europium zirconium sulfide (EuZr4S5) (No. 166) was studied in r²SCAN, where its shear modulus equals 49 GPa and its Young's modulus equals 127 GPa.
Within PBEsol, cesium cerium iodide (Cs2CeI6) (No. 225) is found to have an energy to lift an f electron into the empty bands, in the Hubbard-I limit of 1.0 eV.
Within r²SCAN, NaGeB6P (No. 38) is found to have a density of 2.82 g/cm³, an energy above competing phases of 240 meV/atom, a cohesive energy of 5.11 eV/atom and a states at Fermi level of 0.01 per eV per atom.
Within r²SCAN+rVV10, CrBrCl (No. 31) is found to have a net moment of 0.00 μB per atom.